crystal; space group; system; method; remark; result
Cu3Pd3Au6In4; Fmmm; -; r²SCAN; doubtful: the cell and its end members may not have kept one structure; enthalpy of mixing ΔH_mix from the Pmmm end members Pd3Au3In2 and Cu3Au3In2 -0.929 meV per atom
Ti2NbZn; I4/mmm; neutral Ti monovacancy (VTi), 36-atom cell, from the pure elements; GGA-PBEsol; -; formation energy E_f 1.86 eV
La4Ni3CO7; Immm; far pair; r²SCAN; -; closest separation of the C atom pair 3.878 Å
Ca4Pd3Sb8; P-4m2; Au-on-Pd substitution (AuPd) (site 2 of 3), 1 in 6; mBEEF; doubtful: it includes the strain energy of another functional's geometry; substitutional energy 0.66 eV
TaW3MoN5; P3m1; neutral Mo-on-W antisite (MoW) (site 1 of 3), 40-atom cell; HSE; -; density of electronic states g(E) within roughly 0.4 eV on either side of the Fermi level 0.377 states/eV per atom
Ba2CuO3; Immm; Ru-on-Cu substitution (RuCu), 1 in 5; BEEF-vdW; -; "density of electronic states g(E) within roughly 0.4 eV on either side of the Fermi level 0.171 states/eV per atom; spin polarization around the Fermi energy -21.13 %; total spin magnetic moment of the cell 2.935 μ_B; maximum spin magnetic moment on a single atom 2.049 μ_B"
Np2Se5 (001); P42/nmc; 15.5 Å film; GGA-PBEsol; -; "avg. NN distance rNN 2.713 Å; slab thickness d between the centres of the outermost atoms 13.53 Å; shortest interatomic distance 2.580 Å"
ordered Hf0.5Zr0.5AuGe2; P4mm; neutral Zr monovacancy (VZr), 32-atom cell; r²SCAN+SOC; -; density of electronic states g(E) within roughly 0.4 eV on either side of the Fermi level 0.419 states/eV per atom
Sb10Se3; R-3m; S-on-Se substitution (SSe) (6-fold site), 1 in 12; rVV10; -; density of electronic states g(E) within roughly 0.4 eV on either side of the Fermi level 0.172 states/eV per atom
UNI; -; neutral U vacancy in a sheet, 24-atom cell; r²SCAN; doubtful; "density of electronic states g(E) within roughly 0.4 eV on either side of the Fermi level 0.481 states/eV per atom; spin polarization around the Fermi energy 99.64 %"
LiSnBr3 (010); P21/m; 4.3 Å film; optB88-vdW; doubtful: it includes the strain energy of another functional's geometry; specific surface energy 0.20 J/m2
cadmium germanium nitride; I-42d; Ga-on-Cd substitution (GaCd), 1 in 10; r²SCAN; -; "unit-cell edge length a 4.865 Å; lattice constant c 8.764 Å; average distance from the dopant site to its 4 nearest neighbors 2.035 Å; relative variation of the volume per atom -0.643 %"